- orthorhombic TbErAg₂Se₄ [Cmm2, No. 35], point defect Mg_Er: r2SCAN with HSE06 band edges (remark: 4f levels left out) (0/-) defect level above the top of the valence band 0.02 eV, (0/-) defect level below the bottom of the conduction band 1.80 eV